First-principles data

tetragonal Mg3SeTe2 [I-4m2, no. 119] | DFT (LDA) | ΔE_f: -0.96 eV/atom
monoclinic InBi2O4F [C2/m, no. 12] | DFT (LDA) | harmonic mean of the directional hole effective masses: 1.087 m_0
monoclinic GaInV4 [C2/m, no. 12] | r2SCAN+SOC | electronic DOS in a window of about ±0.2 eV centered on the Fermi energy: 0.748 states/eV per atom
CdNbNi2 [P4/mmm], on the lattice of CdNbPt2 | DFT-PBEsol | lowest zone-center optical phonon frequency (negative if imaginary): 62.16 cm-1
tetragonal Ag2MgSiS4 [I-42m, no. 121], P = 2 GPa | DFT (r2SCAN) | volume change: -2.882 %
rhombohedral AlIrMo3Ti3 [R3, no. 146] | TM | electronic DOS in a window of about ±0.2 eV centered on the Fermi energy: 0.741 states/eV per atom
orthorhombic Co3Fe3TiTa2Si3 [Imm2, no. 44] | DFT-PBEsol | net spin moment: 0.42 μ_B/atom
orthorhombic Hg3CdSTe3 [Amm2, no. 38], (001) biaxial strain, ε = +0.8% | DFT-PBEsol | E(ε) − E(0): 0.491 meV atom⁻¹ | avg. in-plane stress (+ = tension): 0.294 GPa
monoclinic Si5C3SnGe [Cm, no. 8] | OFR2 | average volume per atom: 14.1 Å3/atom
LaIr [P63/mmc] | MACE-MPA-0 (machine-learned potential) | ΔE_f: -0.75 eV/atom
rhombohedral RuPdF6 [R-3, no. 148], (0001) biaxial strain, ε = +0.5% | DFT (r2SCAN) | maximum local spin moment: 1.401 μB | E(ε) − E(0): 0.108 meV atom⁻¹ | avg. in-plane stress (+ = tension): 0.229 GPa
AgHS [Aem2], -0.75% biaxial strain in the (100) plane | PET-OMat-S+D3(BJ) (machine-learned potential) (remark: without LO-TO splitting) | highest-frequency Γ mode without LO–TO splitting: 2362 cm-1
monoclinic AlZnAgTe3 [Cm, no. 8] | hybrid DFT (HSE06) | ⟨d_NN⟩ (Zn site, 4-fold coordination): 2.664 Å
AgAuCl4 [C2/c], -2% biaxial strain in the (001) plane | r2SCAN+D3(BJ) | calculated lowest direct bandgap: 0.735 eV
cubic silver tetracyanoborate (AgBC4N4) [P-43m, no. 215] | WC | average volume per atom: 18.6 Å3/atom
monoclinic SnPdTe4 [C2/m, no. 12] | r2SCAN+D3(BJ) | ⟨d_NN⟩ (Te site, 3-fold coordination): 2.826 Å
monoclinic ZnBeTeSe [Cc, no. 9] | DFT-PBEsol (remark: doubtful) | CBM effective mass: 0.38 m_0
NaCl-type hafnium(IV) carbide | DFT-PBEsol | bulk modulus B: 256 GPa; vs measured: bulk modulus 243 GPa (rock salt, single crystal, from measured single-crystal elastic constants)
orthorhombic Ge2Sn4SiC [Amm2, no. 38] | DFT (r2SCAN) (remark: doubtful: the cell and its end members may not have kept one structure) | mixing energy relative to Ge2Si5C and Ge2Sn5C in the Amm2 structure: 9.528 meV atom⁻¹
tetragonal Al4CuSi [I4_1/amd, no. 141] | SevenNet-0 (machine-learned potential) | average volume per atom: 16.9 Å3/atom
trigonal GaAl2Co3 [P-3m1, no. 164] | DFT (r2SCAN) | average volume per atom: 11.3 Å3/atom
VMnGa [I4mm], +1.5% uniaxial strain along [001], other dimensions held | DFT-PBEsol | electronic DOS in a window of about ±0.2 eV centered on the Fermi energy: 1.051 states/eV per atom | average Fermi velocity: 2.077 10⁵ m/s | E(ε) − E(0): 2.389 meV atom⁻¹ | uniaxial tensile stress (negative in compression): 4.034 GPa
orthorhombic PbNa2I4 [Cmmm, no. 65] | hybrid DFT (HSE06) | calculated lowest direct bandgap: 3.786 eV
orthorhombic NbAg3Se2Te2 [Cmm2, no. 35] | rSCAN | calculated lowest direct bandgap: 1.678 eV